| formula | symmetry | system | theory | remark | result |
|---|---|---|---|---|---|
| HfO2 (monoclinic, (001) orientation) on SiO2 (amorphous) | - | O atom (bonded to 2 Si at 1.60 to 1.61 Å with an angle of 138°; 5.3 Å from the defect's centre; 4.5 Å into the amorphous SiO2 from the interface) at an O vacancy (charge 0; 2.0 Å into the amorphous SiO2 from the interface) in a stack | HSE06 | one small model of the interface | q_IAO(O) in the ground state -0.93 e |
| a-InGaZnO4 (cooling rate 3 K/ps) | - | O atom (neighbours Zn at 1.94 Å (which has 4 O), Zn at 1.95 Å (4 O), Zn at 2.01 Å (4 O), In at 2.11 Å (6 O)), quenched structure 7, no defects, broadening of 1 eV, energy axis shifted so the ZnO peak matches experiment | LAK with a full core hole on r²SCAN geometries | such values missed their lab check; a learned potential made the glass | O K-edge XANES onset energy at σ = 0.25 Mb 532.51 eV; absorption-weighted mean photon energy ⟨E⟩ at the O K edge from 528 to 548 eV 538.56 eV; location of the 1st of 2 maxima in the O K-edge absorption cross-section 535.7 eV; E_peak (O K-edge XAS, 2nd of 2 peaks) 539.4 eV |
| regular Si–O bond, near-interface, SiO2 on Si0.75Ge0.25(001), strained to Si | - | 0.6 Å into the Si0.75Ge0.25 from interface 1, total charge 0, reaction: Si-O + NH3 → Si-NH2 + H-O | r2SCAN | one path at one site in one model; the bonds that change differ from those named; only H's modes are counted; not checked against measurements | vibrational zero-point term in the forward activation barrier for ¹H -0.161 eV; zero-point energy correction to the forward activation energy, with deuterium -0.114 eV; zero-point shift of the backward barrier, protium -0.125 eV; ZPE correction to the reverse activation energy (D) -0.088 eV; zero-point energy correction to the reaction energy, with hydrogen -0.036 eV; difference in zero-point energy between products and reactants, with deuterium -0.025 eV |
| fifth intermediate in the aqueous cleavage of the Si-O bond of SiF3-OSiH3 (a cluster model of SiO2) by NH2OH (by its O) | - | 3 further explicit waters, etchant at 1 mol/L, associative path; at this point: adduct | B3LYP-D4/C-PCM | - | Si–O(leaving group) distance 1.889 Å |
| MoSi2 (molybdenum disilicide) | I4/mmm, no. 139 | V_Si–B complex, B with 5 Si and 5 Mo neighbors, incl. vacancy formation, μ_B from α-rhombohedral B, μ_Si from pure Si | RPBE on rescaled r²SCAN geometries | not checked against measurements; vacancy energies converge slowly with the cell's size in this crystal | solution energy without ZPE correction 1.56 eV |
| extra Ir atom in amorphous sp²-bonded BN | - | averaged over the lowest-energy site in each cell | DD-PBE0 on r²SCAN geometries | not checked against measurements; the glass is a bond-switching model; the guest binds to a flaw of the glass in some cells | (0/+) defect level above the top of the valence band 1.66 eV; (-/0) defect level above the top of the valence band 2.39 eV |
| Si–Si scission by aqueous NH4⁺/HF2⁻ in SiH(SiH3)(OH)-SiH3 (Si cluster model) | - | associative alternative to the most favorable pathway found, 1 M etchant as a preformed complex, 3 added explicit waters | ωB97M-V/C-PCM//B3LYP-D4 | this method missed its lab check | Δ‡G at 25 °C (greatest increase from the reactants or any preceding local minimum) 79.0 kJ mol⁻¹ |
| gaseous NCl2Br | - | name: bromodichloroamine | binary-encounter-Bethe (BEB) theory on G0W0 levels//ωB97X-D3(BJ) | not checked against measurements | total cross section for ionization by electron impact at 12 eV 0.339 Å²; total cross section for ionization by electron impact at 15 eV 2.00 Å²; total cross section for ionization by electron impact at 20 eV 4.98 Å²; total cross section for ionization by electron impact at 30 eV 8.98 Å²; total cross section for ionization by electron impact at 50 eV 12.2 Å²; total cross section for ionization by electron impact at 70 eV 12.7 Å² |
| *Al(C2H5)F → *AlF + *C2H5 on the Al-terminated (10-11) facet of Ni2Al3 | - | - | rev-vdW-DF2 | this method puts whole depositions too far uphill | reaction energy E_rxn, non-interacting separate adsorbates -0.36 eV |
| amorphous InGaO_x (In/Ga = 1/5) | - | O atom (bonded to 1 In and 3 Ga; to 1 In and 2 Ga without the defect; 2.70 Å from the defect) at an O vacancy with two H 3.9 and 4.1 Å away (charge 0; as two H on metals; the missing O was bonded to 3 Ga; the metals nearest to the vacant site are Ga at 2.1 Å, Ga at 2.1 Å, Ga at 2.8 Å, Ga at 2.9 Å and Ga at 2.9 Å) | r2SCAN | not checked against measurements; a learned potential made the glass; includes a lasting rearrangement of the glass; with the core hole its sign may differ | initial-state O 1s binding energy relative to the average for oxygen in the defect-free film -0.02 eV; ΔEB(O 1s, initial state) with respect to the same site in the defect-free cell -0.18 eV |
| Hf0.5Zr0.5O2 (orthorhombic, (100) orientation) on SiO2 (amorphous) | - | Hf atom (bonded to 5 O at 1.94 to 2.16 Å; 2.3 Å from the defect's centre; 1.1 Å into the orthorhombic Hf0.5Zr0.5O2 from the interface) at an O vacancy (charge 0; 0.6 Å into the amorphous SiO2 from the interface) in a stack | HSE06 ΔSCF | atoms' shifts narrowly missed their lab check; one small model of the interface; the alloy is an ordered stand-in; includes a wider rearrangement of the stack; the frozen core made Hf's shifts 21% too large in test molecules | ΔBE Hf 4f vs. the mean reference line in pristine orthorhombic Hf0.5Zr0.5O2 0.11 eV |
| bare W(110) | - | band of the antisymmetric C-H stretch of CH3 bonded to C (2 modes per cell) at the reacting site after the step EtSH → SEt* + H* (EtSH dissociates at a bond to H), 1.1 nm² cell | rev-vdW-DF2 | not checked against measurements; the product may have lower forms | IIR per cell (E ⊥ surface) 5.2 km/mol |
| gas-phase protolysis Ni(acac)2 + HN(CH3)2 → Ni(N(CH3)2)(acac) + Hacac | - | Hacac: acetylacetone (enol), acac: acetylacetonate | ωB97X-D3(BJ) | a ground state's spin is unsure | first reactant's reacting Ni–O bond length 1.93 Å; Mayer bond order (MBO) of the reactive Ni–O bond in the first reactant 1.03; first reactant's Hirshfeld charge on nickel 0.42 e |
| bare m-ZrO2(-111) surface | - | ordered monolayer of the sulfonic acid C6H6O3S (R-SO3H → RSO3* + H*, R = phenyl, H* on a surface anion), grafting density 4.51 molecules/nm², 2 per simulation cell | rev-vdW-DF2 | this kind of calculation missed its lab check; such changes were mostly too negative | Φ_coated − Φ_uncoated (step in E_vac at zero band bending) -1.38 eV |
| α-cristobalite SiO2(101) with 4.9 single silanols per nm² | - | reaction O-SiH2Me* + H2O → O-SiHMe(OH)* + H2 (co-reactant's ligand exchange; following O-H* + SiH3Me → O-SiH2Me* + H2; the grafted Si is bonded to one O of the surface), 1.63 nm² cell | HSE06-D3(BJ)//r²SCAN+rVV10 with a ωB97M-V cluster correction | not checked against measurements | reactant adsorption energy (negative if bound) -0.65 eV; ΔE_rxn (separated reactants → separated products) -1.37 eV; reaction energy ΔE from non-interacting reactants to adsorbed products, desorption not included -1.44 eV; energy required to desorb the gaseous product 0.08 eV |
| amorphous In-Ga-Zn oxide (In:Ga:Zn = 2:1:3) | - | O atom (bonded to 3 In and 1 Zn; 2.99 Å from the defect) at interstitial H (charge +1; as a hydroxyl; nearest metals In at 2.5 Å, In at 2.7 Å, In at 2.8 Å, Zn at 2.9 Å and Zn at 3.1 Å) | r2SCAN | not checked against measurements; a learned potential made the glass; without the cell's charged background, about 0.2 eV higher per unit of positive charge; with the core hole its sign may differ | initial-state O 1s binding energy relative to the average for oxygen in the defect-free film 0.18 eV; ΔEB(O 1s, initial state) with respect to the same site in the defect-free cell 0.24 eV |
| amorphous InGaO_x (In/Ga = 1/1) | - | O atom (bonded to 1 In and 2 Ga; 2.70 Å from the defect) at interstitial H (charge -1; as H on metal; nearest metals In at 1.8 Å, Ga at 2.9 Å, Ga at 3.0 Å, Ga at 3.2 Å and Ga at 3.3 Å) | r2SCAN | not checked against measurements; a learned potential made the glass; usually not the lowest form at this charge; without the cell's charged background, about 0.2 eV higher per unit of positive charge; with the core hole its sign may differ | initial-state O 1s binding energy relative to the average for oxygen in the defect-free film 0.14 eV; ΔEB(O 1s, initial state) with respect to the same site in the defect-free cell -0.10 eV |
| Cu(111) (clean surface) | - | surface Cu atom (bonded to 9 Cu, and to Cl of the adsorbate; level with the adsorbate-free surface's top heavy atom; one of 3 alike) beside the adsorbed product of the step BCl3 → BCl2* + Cl*, coverage 1.14 × 10¹⁴ cm⁻² | PBEsol ΔSCF on r²SCAN+rVV10 geometries | its lab check passed, but had no case like this; the product may have lower forms | Cu 2p3/2 core-level binding energy relative to EF (calibrated against one experimental peak) 932.59 eV; XPS chemical shift of Cu 2p3/2 from the substrate component -0.22 eV |
| W2C (ditungsten carbide) | P-31m, no. 162 | point defect Os(W) | RPBE on r²SCAN geometries | not checked against measurements | heat of solution of osmium (references: bulk Os and bulk W) 1.10 eV |
| reconstructed clean monoclinic HfO2(001) after replacing O with S at a density of 0.9 per nm² | - | recoil ejection of Hf from the surface, Hf given momentum along the outward surface normal, 5 Hf-O and 1 Hf-S bonds to the rest of the surface, Δz = 0.88 Å below the highest atom, 1.06 nm² cell, 0 K | RPBE on r²SCAN geometries | not checked against measurements | unrelaxed removal energy of neutral Hf (all atoms fixed) 21.17 eV |
| clean TiN(100) | - | one impact of a neutral 50 eV Ar atom, at normal incidence, aim 0.1 Å from the highest Ti, passing 0.10 Å from Ti at depth 0.2 Å and 0.10 Å from N at depth 2.2 Å, slab at T = 0 K, depths relative to the highest host atom (positive below, negative above) | r²SCAN molecular dynamics | one trajectory, not a mean | projectile nearest-neighbour distance after 30.2 fs 2.17 Å; projectile nearest-neighbour distance after 46.9 fs 2.87 Å; projectile nearest-neighbour distance after 61.9 fs 3.06 Å; projectile nearest-neighbour distance after 75.8 fs 3.31 Å; projectile nearest-neighbour distance after 90.8 fs 3.95 Å; projectile nearest-neighbour distance after 106.1 fs 4.64 Å |
| polar orthorhombic (Pca21) ZrO2 with Ca on 6.25% of the cation sites and Mo on 6.25% of the cation sites | - | stress-free, one quasi-random Zr28Ca2Mo2O64 cell | r2SCAN | not checked against measurements; uncertain, as one strain is very soft | VRH bulk modulus 157 GPa; Hill-averaged shear modulus 91 GPa |
| thermal ALD of ScSi on Sc/Si-terminated ScSi(010) (axes c < a < b) from ScCp2Cl, then Si3H8 | - | doses: 10 Pa for 2 s then 100 Pa for 10 s, with 5 s purges | a mean-field microkinetic model on rev-vdW-DF2 (worse than guessing on published processes) | this model missed its lab check; the model has no silicide that is richer in Si; the model has no sink for the precursor's carbon, so any that stays limits growth; no growth of ScSi, with solid SiC favoured; that may be false, as this functional puts deposition too far uphill | net Sc atom uptake per ALD cycle at 200 °C 0.00 atoms/nm²; net Sc atom uptake per ALD cycle at 300 °C 0.0053 atoms/nm² |
| inward phosphorus diffusion at PtSi(011) (Si-terminated) | - | b shortest, c longest axis, 1.3 P atoms/nm², from the most stable site on top to the most stable one up to 2.37 Å below the surface | rev-vdW-DF2 | not checked against measurements; the saddle leads to a state with a displaced host atom | ZPE-uncorrected overall barrier 2.72 eV; ZPE correction to the activation energy 0 eV; pre-exponential factor k0 of the rate coefficient at 300 °C 2.5e+12 s⁻¹ |